According to transition-state theory on rev-vdW-DF2//r2SCAN+rVV10, the reaction O-H* + MoCl5 → O-MoCl4* + HCl at a full inhibitor layer of pivalic acid (bound by tBuCOOH + OH* → C5H9O2* + H2O; 2.8 per nm²), less one molecule per cell, on amorphous SiO2 with 4.1 OH per 100 Å² of surface (in-plane cell area 1.45 nm², pressure of the gas 10 Pa) (remark: not checked against measurements; one patch of a glass that a learned potential made; the slab has a lower form; with estimated vibrations) has a Arrhenius activation energy of the reaction from the adsorbed state (400 °C) of 1.06 eV, a log10 of the rate constant of the reaction from the adsorbed state in s⁻¹ (400 °C) of 5.3, a log10 of the reverse rate constant in s⁻¹ (400 °C) of 8.8, a Arrhenius activation energy of desorption of the gaseous product (400 °C) of 0.17 eV, a log10 of the rate constant of desorption of the gaseous product in s⁻¹ (400 °C) of 13.1 and a log10 of the reaction probability per collision (400 °C) of -5.8.
According to transition-state theory on r2SCAN+rVV10, the reaction SiMe3(NHSiMe3) → C6H18NSi2* + H* (by C-H scission; SiMe3(NHSiMe3) = hexamethyldisilazane) on bare W(110) (1.13 nm² cell, gas at 10 Pa) (remark: this method missed its lab check on sticking probabilities) has a Arrhenius activation energy of the reaction from the adsorbed state (250 °C) of 0.13 eV, a log10 of the prefactor of the reaction from the adsorbed state in s⁻¹ (250 °C) of 12.4, a log10 of the rate constant of the reaction from the adsorbed state in s⁻¹ (250 °C) of 11.2, a log10 of the reverse rate constant in s⁻¹ (250 °C) of -3.9 and a log10 of the reaction probability per collision (250 °C) of 0.0.
According to transition-state theory on optB88-vdW//r2SCAN+rVV10, the reaction [C6H6N]* + Ru(PhEt)(Et-chd) → [C6H6N]Ru(PhEt)* + Et-chd (Ru(PhEt)(Et-chd) = (1-ethyl-1,4-cyclohexadiene)(ethylbenzene)ruthenium) at a full inhibitor layer of aniline (bound by aniline → C6H6N* + ½ H2; 4.5 per nm²), less one molecule per cell, on bare (100) face of TiN (in-plane cell area 1.78 nm², pressure of the gas 10 Pa) (remark: not checked against measurements; from a constrained structure, not a true saddle; its electronic state is in doubt; with estimated vibrations) has a Arrhenius activation energy of the reaction from the adsorbed state (250 °C) of 2.41 eV and a log10 of the rate constant of the reaction from the adsorbed state in s⁻¹ (250 °C) of -9.3.
According to transition-state theory on HSE06-D3(BJ)//r2SCAN+rVV10, the reaction Hf(NMe2)4 → HfC8H24N4(H)* (in which the surface's O-H bond parts, with what it took from the surface in brackets; Hf(NMe2)4 = tetrakis(dimethylamido)hafnium) at a full inhibitor layer of methoxytrimethylsilane (bound by SiMe3(OMe) + H* → SiC3H9* + CH4O; 2.5 per nm²) on amorphous HfO2 with 6.7 OH per nm² (1.19 nm² cell, gas at 10 Pa) (remark: not checked against measurements; an unconfirmed saddle; one patch of a glass that a learned potential made; with estimated vibrations) has a Arrhenius activation energy of the reaction from the adsorbed state (250 °C) of 0.35 eV, a log10 of the rate constant of the reaction from the adsorbed state in s⁻¹ (250 °C) of 7.8 and a log10 of the forward rate per site in s⁻¹, ignoring the reverse reaction (250 °C) of -1.6.
At the transition-state theory on HSE06-D3(BJ)//r2SCAN+rVV10 level, the reaction C6H6N* + H2O → aniline + OH* at a full inhibitor layer of aniline (bound by aniline + OH* → C6H6N* + H2O; 3.9 per nm²) on amorphous Ta2O5 with 4.7 OH per 100 Å² of surface (in-plane cell area 1.27 nm², pressure of the gas 10 Pa) (remark: r2SCAN+rVV10 missed its lab check on layers' densities and losses; one patch of a glass that a learned potential made; the slab has a lower form) shows a Arrhenius activation energy of the reaction from the adsorbed state (250 °C) of 0.48 eV, a log10 of the rate constant of the reaction from the adsorbed state in s⁻¹ (250 °C) of 7.6, a log10 of the reverse rate constant in s⁻¹ (250 °C) of 4.1, a Arrhenius activation energy of desorption of the gaseous product (250 °C) of 1.33 eV, a log10 of the rate constant of desorption of the gaseous product in s⁻¹ (250 °C) of 5.4 and a log10 of the reaction probability per collision (250 °C) of -2.0.
At the transition-state theory on rev-vdW-DF2//r2SCAN+rVV10 level, the reaction O-H* + Hf(NMe2)4 → O-Hf(NMe2)3* + HNMe2 (Hf(NMe2)4 = tetrakis(dimethylamido)hafnium) at a full inhibitor layer of bis(dimethylamino)dimethylsilane (bound by SiMe2(NMe2)2 + H* → SiC4H12N* + C2H7N; 2.3 per nm²), less one molecule per cell, on hydroxylated monoclinic ZrO2(-111), with 4.5 bridging OH per nm² (1.33 nm² cell, gas at 10 Pa) (remark: not checked against measurements; with estimated vibrations) shows a Arrhenius activation energy of the reaction from the adsorbed state (250 °C) of 0.46 eV, a log10 of the rate constant of the reaction from the adsorbed state in s⁻¹ (250 °C) of 8.6, a log10 of the reverse rate constant in s⁻¹ (250 °C) of 9.2 and a log10 of the reaction probability per collision (250 °C) of -3.3.
At the transition-state theory on ωB97M-V//r2SCAN+rVV10 level, the reaction acetone → acetone* (bound by its C and its O) on amorphous Al2O3 with 7.2 OH per 100 Å² of surface (in-plane cell area 1.11 nm², pressure of the gas 10 Pa) (remark: r2SCAN+rVV10 missed its lab check on sticking probabilities; a lower path may exist; includes a surface proton's move; one patch of a glass that a learned potential made; the slab has a lower form) shows a Arrhenius activation energy of the reaction from the adsorbed state (250 °C) of 1.18 eV, a log10 of the rate constant of the reaction from the adsorbed state in s⁻¹ (250 °C) of 0.6 and a log10 of the forward rate per site in s⁻¹, ignoring the reverse reaction (250 °C) of -3.0.
According to transition-state theory on r2SCAN+rVV10, the reaction CH3O3S* + H2 → MeSO3H + H* at a full inhibitor layer of methanesulfonic acid (bound by MeSO3H → CH3SO3* + ½ H2; 5.4 per nm²) on clean Cu(111) surface (in-plane cell area 1.48 nm², pressure of the gas 10 Pa) (remark: this method missed its lab check on layers' densities and losses) has a Arrhenius activation energy of the reaction from the adsorbed state (250 °C) of 0.53 eV, a log10 of the prefactor of the reaction from the adsorbed state in s⁻¹ (250 °C) of 12.4, a log10 of the rate constant of the reaction from the adsorbed state in s⁻¹ (250 °C) of 7.3, a log10 of the reverse rate constant in s⁻¹ (250 °C) of 5.1, a Arrhenius activation energy of desorption of the gaseous product (250 °C) of 1.01 eV and a log10 of the prefactor of desorption of the gaseous product in s⁻¹ (250 °C) of 18.8.